elpasolite caesium silver indium chloride, uniaxial strain ∥ [111]: +2% | DFT-PBEsol (remark: doubtful) | hole mass (harmonic mean over directions) 0.622 m_e
Al2 Hf1 O6 Sr1 (P4/mmm, #123), under 3 GPa pressure | DFT-PBE (remark: doubtful) | hole mass (harmonic mean over directions) 0.856 m_e
ordered Sc$_{0.5}$In$_{0.5}$N (Pmm2, #25), (001) plane strained biaxially by +0.75% | DFT-PBE (remark: doubtful) | hole mass (harmonic mean over directions) 0.488 m_e
SnGeSi2O8 (P3m1) | DFT-PBEsol (remark: doubtful) | hole mass (harmonic mean over directions) 2.405 m_e
Hf1 O6 Sn2 Zr1 (Pmm2, #25) | DFT-PBEsol (remark: doubtful) | hole mass (harmonic mean over directions) 0.505 m_e
LiMnO2 (P2/c), +4.5% shear strain between [001] and [010] | DFT-PBE (remark: doubtful: the differences between the cells may be largely numerical noise or rounding) | hole mass (harmonic mean over directions) 0.859 m_e
Janus SnSSe (P3m1, #156), (0001) plane strained biaxially by +1.5% | LDA (VWN) (remark: doubtful) | hole mass (harmonic mean over directions) 0.570 m_e
Al1 In1 N4 Sc2 (P$\bar{4}$m2, #115), (001) plane strained biaxially by +0.75% | DFT-PBEsol (remark: doubtful) | hole mass (harmonic mean over directions) 7.501 m_e
Mg1 O4 Sn3 (P4mm, #99) | PBE+D3(BJ) (remark: doubtful) | hole mass (harmonic mean over directions) 0.522 m_e
K1 O6 Sn2 Y1 (Amm2, #38), under 5 GPa pressure | GLLB-SC | hole mass (harmonic mean over directions) 1.823 m_e
Cd1 La2 P2 Te1 (P$\bar{6}$m2, #187) | optB88-vdW | hole mass (harmonic mean over directions) 0.491 m_e
Ge1 O8 Si1 Zn4 (P3m1, #156) | DFT (LDA) | hole mass (harmonic mean over directions) 1.286 m_e
Ge1 Si10 Sn1 (Cm, #8), (100) plane strained biaxially by -2% | DFT-PBEsol (remark: doubtful: the gap is so narrow that the bands may be inverted) | hole mass (harmonic mean over directions) 0.206 m_e
Sr2ZrSnO6 (I4/m), +2.25% biaxial strain in the (001) plane, other dimensions held | DFT-PBEsol (remark: doubtful) | hole mass (harmonic mean over directions) 2.139 m_e
Cu2GaScO4 (P-3m1) | DFT-PBEsol (remark: doubtful) | hole mass (harmonic mean over directions) 1.180 m_e
Al2 B1 Ga3 N6 (Cm, #8), under 6 GPa pressure | DFT (LDA) | hole mass (harmonic mean over directions) 0.698 m_e
O2 Sn1 Zn1 (P4mm, #99) | revPBE+D3 | hole mass (harmonic mean over directions) 1.083 m_e
O6 Pb2 Sc1 Ta1 (Pmm2, #25) | DFT-PBE (remark: doubtful) | hole mass (harmonic mean over directions) 0.577 m_e
Ba1 O6 Pb1 Sn1 Sr1 (P3m1, #156) | DFT-PBEsol | hole mass (harmonic mean over directions) 2.412 m_e
α-beryllium dichloride, uniaxial strain ∥ [001]: +3% | r2SCAN+D3(BJ) | hole mass (harmonic mean over directions) 2.635 m_e | energy relative to the unstrained cell 4.118 meV/atom | uniaxial stress, positive in tension 2.245 GPa
SnSiGeO6 (P1) | DFT-PBE (remark: doubtful) | hole mass (harmonic mean over directions) 3.868 m_e
orthorhombic MgGeN2 (Pna21), +1% uniaxial strain along [010] | DFT-PBE | hole mass (harmonic mean over directions) 0.566 m_e
Al1 In1 O3 (R32, #155), (10$\bar{1}$0) plane strained biaxially by -3.6% | DFT-PBE (remark: doubtful) | hole mass (harmonic mean over directions) 1.532 m_e
TiSiO$_{4}$ (titanium orthosilicate) (I4$_{1}$md, #109), at the lattice parameters of GeSiO$_{4}$ | PBEsol+U | hole mass (harmonic mean over directions) 1.552 m_e
In1 Li1 S2 Zn1 (I$\bar{4}$m2, #119) | DFT-PBEsol | hole mass (harmonic mean over directions) 0.492 m_e
ordered ZnS$_{0.8}$Se$_{0.2}$ (R3m, #160), uniaxial strain ∥ [11$\bar{2}$0]: -0.75% | DFT-PBE | hole mass (harmonic mean over directions) 0.401 m_e | energy relative to the unstrained cell 0.356 meV/atom | uniaxial stress, positive in tension -0.650 GPa
ordered Hf$_{0.75}$Zr$_{0.25}$Se$_{2}$, atomically thin sheet, ε$_{xx}$ = +6%, other strain components zero, x ∥ shortest lattice vector | DFT-r2SCAN | hole mass (harmonic mean over directions) 0.206 m_e
rock-salt AgBr (Fm-3m) | DFT-PBEsol | hole mass (harmonic mean over directions) 0.494 m_e [lab value: hole mass = 1.71 m_e (single crystal, polaron mass; one of two values from band anisotropy, cyclotron resonance)]
F1 H3 Na4 (Pm$\bar{3}$m, #221) | rev-vdW-DF2 | hole mass (harmonic mean over directions) 1.488 m_e
ordered Hf$_{0.25}$Zr$_{0.75}$O$_{2}$ (P$\bar{4}$m2, #115) | DFT-PBEsol (remark: doubtful) | hole mass (harmonic mean over directions) 1.540 m_e
Al2 O7 Zr2 (C2/m, #12), under 4 GPa pressure | DFT-r2SCAN | hole mass (harmonic mean over directions) 1.619 m_e
Hf2 Mg1 O5 (Cmcm, #63), (010) plane strained biaxially by -0.5% | DFT-PBEsol (remark: doubtful) | hole mass (harmonic mean over directions) 0.989 m_e